First-principles data

With r2SCAN, we obtain for B18CoW5 (P3m1) a modulus of rigidity of 197 GPa and an E of 479 GPa.
Calculations on AlGePo (R-3m) with r2SCAN yield a modulus of rigidity of 15 GPa and an E of 37 GPa.